Computed values

With LAK, we obtain for a neutral vacancy on the Rh sublattice (V_Rh) in YRh2 (space group Fd-3m) (supercell size: 24 atoms, chemical potential limit: Rh-rich) (remark: doubtful: it includes the strain energy of another functional's geometry) a defect formation energy of 1.92 eV.
With SevenNet-0 (machine-learned potential), we obtain for a neutral Y self-interstitial (Y_i) in YLuTa2O8 (space group C2) (24 atoms per supercell, pure elements as reference) a defect formation energy of 3.79 eV.
With PBEsol, we obtain for a neutral Mg self-interstitial (Mg_i) in Mg7La (space group P4/mmm) (biaxially strained by +2% in the (001) plane, supercell of 64 atoms, lanthanum-rich) (remark: doubtful) a defect formation energy of 2.17 eV.
Calculations on a neutral Si antisite on the Ge site (Si_Ge) (next to 1 Ge, 4 Si and 5 W) in WGeSi (space group Fmm2) (27 atoms per supercell, pure elements as reference) with r2SCAN (remark: doubtful: it includes the strain energy of another functional's geometry) yield a defect formation energy of -0.60 eV.
Calculations on a neutral vacancy on the Te sublattice (V_Te) (next to 3 W) in ordered Mo0.5W0.5STe (space group P3m1) (24 atoms per supercell, pure elements as reference) with MACE-MPA-0+D3(BJ) (machine-learned potential) yield a defect formation energy of 1.62 eV.
Calculations on a neutral vacancy on the Ga sublattice (V_Ga) in ordered In0.5Ga0.25Al0.25N (space group Pm) (32 atoms per supercell, pure elements as reference) with PBEsol (remark: doubtful: it includes the strain energy of another functional's geometry) yield a defect formation energy of 7.42 eV.
With MACE-MPA-0 (machine-learned potential), we obtain for a neutral Al-on-Ga antisite (site 3 of 3) in Ga3AlO6 (space group Cm) (30-atom cell, from the pure elements) a defect formation energy of -2.83 eV.
With PBE, we obtain for a neutral Nb self-interstitial (Nb_i) in 211 MAX phase Nb2AlC (32 atoms per supercell, pure elements as reference) a defect formation energy of 3.09 eV.
With PBE, we obtain for a neutral Ga-on-Al antisite (site 2 of 2) in InGaAl2N4 (space group P2221) (32-atom cell, from the pure elements) a defect formation energy of 1.87 eV.
Calculations on a neutral C vacancy in ZrNbCN (space group P4/mmm) (32-atom cell, from the pure elements) with r2SCAN+rVV10 (remark: doubtful: it includes the strain energy of another functional's geometry) yield a defect formation energy of 1.11 eV.
With PET-MAD-S 1.6 (machine-learned potential), we obtain for a neutral B interstitial in CuAl6 (space group C2/m) (35-atom cell, Al-rich) a defect formation energy of 1.17 eV.
With PBEsol, we obtain for a neutral P antisite on the Ga site (P_Ga) (site 2 of 3) in Ga3BP3Sb (space group P3m1) (32 atoms per supercell, pure elements as reference) a defect formation energy of 2.19 eV.
With PET-OMAD-S (machine-learned potential), we obtain for a neutral W antisite on the Mo site (W_Mo) in ordered W0.5Mo0.5SeTe (space group P3m1) (24 atoms per supercell, pure elements as reference) (remark: doubtful: it includes the strain energy of another functional's geometry) a defect formation energy of 0.50 eV.
With PBE, we obtain for neutral interstitial Li (Li_i) in Na2HgO2 (space group I4/mmm) (25 atoms per supercell, pure elements as reference) a defect formation energy of -0.28 eV.
With LDA, we obtain for a neutral Ir antisite on the Al site (Ir_Al) in Ir3Al (space group Pm-3m) (supercell size: 32 atoms, chemical potential limit: Ir-rich) (remark: doubtful: it includes the strain energy of another functional's geometry) a defect formation energy of -0.64 eV.
Calculations on a neutral Br antisite on the P site (Br_P) in TiPBr (space group P3m1) (27 atoms per supercell, pure elements as reference) with LDA (remark: doubtful: it includes the strain energy of another functional's geometry) yield a defect formation energy of -1.39 eV.